DFT results

r2SCAN+U+rVV10 predicts that RbMgVCl6 (C2, monoclinic) has a volume per atom of 28 Å³/atom.
r2SCAN+U predicts that Ag2FeTeO6 (R-3, rhombohedral) has a volume per atom of 12 Å³/atom.
r2SCAN+U gives Na2MnGa2O6 (C2/m) a volume per atom of 11 Å³/atom.
r2SCAN predicts that Li2LaGdF8 (I-4, tetragonal) has a volume per atom of 13 Å³/atom.
r2SCAN gives LaMgGa3 (Cmcm, orthorhombic) a volume per atom of 23 Å³/atom.
r2SCAN+U gives Mg30NbVO32 (P4/mmm, tetragonal) a volume per atom of 9 Å³/atom.
r2SCAN predicts that NiAlGe (F-43m, cubic) has a volume per atom of 15 Å³/atom.
r2SCAN+rVV10 predicts that Y5Sb4S (I4/m, tetragonal) has a volume per atom of 28 Å³/atom.